Calculated properties

We ran r²SCAN on Pd₂PbBi in Cm, monoclinic and found that its interband ε2 (0.5 eV) is 118, its interband ε2 (0.75 eV) is 76, its interband ε2 (1 eV) is 54, its interband ε2 (1.25 eV) is 40, its interband ε2 (1.5 eV) is 34 and its interband ε2 (2 eV) is 24.
When GaBi in P4/nmm is calculated with r2SCAN+rVV10, the interband ε2 (3 eV) is 21 and the interband ε2 (5 eV) is 6.6.
We ran r²SCAN on La₂Pd₄Pt₂Ge in I4/mmm, tetragonal and found that its interband ε2 (3 eV) is 13 and its interband ε2 (5 eV) is 7.5.
When Y₃Mg₃RhPd₂ in P6̄2m, hexagonal is calculated with r²SCAN, the interband ε2 (3 eV) is 11 and the interband ε2 (5 eV) is 4.1.
We ran r²SCAN on NbWCrMn in F4̄3m, cubic and found that its interband ε2 (3 eV) is 24 and its interband ε2 (5 eV) is 20.
We ran r²SCAN on Hf₂MnPt in P4/mmm, tetragonal and found that its interband ε2 (0.5 eV) is 33, its interband ε2 (0.75 eV) is 18, its interband ε2 (1 eV) is 22, its interband ε2 (1.25 eV) is 19, its interband ε2 (1.5 eV) is 18 and its interband ε2 (2 eV) is 23.
We ran r²SCAN on CaAu₃Ge in I4mm, tetragonal and found that its interband ε2 (3 eV) is 6.8 and its interband ε2 (5 eV) is 5.8.
When CaYbAgSi₃ in Fmmm, orthorhombic is calculated with r²SCAN, the interband ε2 (0.5 eV) is 31, the interband ε2 (0.75 eV) is 19, the interband ε2 (1 eV) is 14, the interband ε2 (1.25 eV) is 15, the interband ε2 (1.5 eV) is 14 and the interband ε2 (2 eV) is 13.
We ran r²SCAN on MgAuAl in P-62m and found that its interband ε2 (0.5 eV) is 164, its interband ε2 (0.75 eV) is 86, its interband ε2 (1 eV) is 52, its interband ε2 (1.25 eV) is 30, its interband ε2 (1.5 eV) is 23 and its interband ε2 (2 eV) is 13.
We ran r²SCAN on MgAg2Ge in P4/mmm and found that its interband ε2 (0.5 eV) is 42, its interband ε2 (0.75 eV) is 14, its interband ε2 (1 eV) is 6.4, its interband ε2 (1.25 eV) is 6.7, its interband ε2 (1.5 eV) is 14 and its interband ε2 (2 eV) is 18.
We ran r²SCAN on Ir5Zn in P4/mmm and found that its interband ε2 (3 eV) is 18 and its interband ε2 (5 eV) is 6.7.
We ran r²SCAN on Sr₂Au₇Ga in P4̄m2, tetragonal and found that its interband ε2 (0.5 eV) is 90, its interband ε2 (0.75 eV) is 64, its interband ε2 (1 eV) is 33, its interband ε2 (1.25 eV) is 21, its interband ε2 (1.5 eV) is 14 and its interband ε2 (2 eV) is 9.0.
When Th₂AsI₂ in P3̄m1, trigonal is calculated with r2SCAN+rVV10, the interband ε2 (0.5 eV) is 18, the interband ε2 (0.75 eV) is 6.5, the interband ε2 (1 eV) is 4.7, the interband ε2 (1.25 eV) is 6.9, the interband ε2 (1.5 eV) is 9.4 and the interband ε2 (2 eV) is 8.5.
We ran r²SCAN on MoRu5 in Cm and found that its interband ε2 (3 eV) is 37 and its interband ε2 (5 eV) is 11.
When TlNiAtO₆ in P312, trigonal is calculated with r2SCAN+U, the interband ε2 (0.5 eV) is 1.2, the interband ε2 (0.75 eV) is 0.81, the interband ε2 (1 eV) is 1.2, the interband ε2 (1.25 eV) is 2.3, the interband ε2 (1.5 eV) is 2.7 and the interband ε2 (2 eV) is 2.8.
When Ag₃Ga in Pmmn, orthorhombic is calculated with r²SCAN, the interband ε2 (0.5 eV) is 55, the interband ε2 (0.75 eV) is 49, the interband ε2 (1 eV) is 30, the interband ε2 (1.25 eV) is 18, the interband ε2 (1.5 eV) is 11 and the interband ε2 (2 eV) is 7.6.